DFT results

formula; system; method; remark; result
SiHN(CH3)2* → N(CH3)2* + SiH* on Mo(110); -; rev-vdW-DF2; not checked against measurements; reaction energy for separately adsorbed reactants and products -0.37 eV
hydrogen-passivated silicon (110) surface; reaction H* + H* → H2(g) (recombinative desorption) at two top atoms that surface each other across a trough (Si-H and Ge-H), 1.25 nm² simulation cell; r2SCAN+rVV10; not checked against measurements; "reaction energy ΔE_r to the isolated products 2.01 eV; energy change of reaction up to the adsorbed products 1.99 eV; desorption energy of the volatile product 0.02 eV"